Task: estimate the DFT-PBE result for K₂FeCoSe₄ (C2, #5).
Answer: DOS near EF (about ±0.2 eV) 0.487 states/eV per atom, spin polarization ratio near the Fermi energy 82.23 % and maximum atom-resolved spin moment 2.754 μ_B

Task: estimate the MS2 result for a two-dimensional (2D) nanosheet of GeZrBi₂Br₂ (on the lattice of HfZrBi2Br2) (remark: doubtful).
Answer: DOS near EF (about ±0.2 eV) 0.477 states/eV per atom